{"compound": "HCN* → CN* + H* on the Ni/Si-terminated NiSi(010) surface (lattice parameters b < a < c)", "method": "rev-vdW-DF2", "remark": "the surface itself rearranges", "dTS(C-H), breaking bond [Å]": 1.54, "rigid-slab imaginary frequency at the first-order saddle point, given as a positive number [cm⁻¹]": 757, "q_ads(TS), net Bader charge [e]": -1.05, "change in forward activation energy on including zero-point energy [eV]": -0.16}